FePt2Cu3 in Fddd
functional: r²SCAN
size of the spin moment per iron atom with spin-orbit interaction included: 3.27 μB
size of the spin moment per platinum atom with spin-orbit interaction included: 0.17 μB
total spin magnetic moment with spin-orbit coupling: 3.45 μB per formula unit

ScNbMo14 in Cmmm
functional: r²SCAN
width of the hyperbolic region: 0.00 eV
interband ε_2 averaged over 800–2500 nm: 46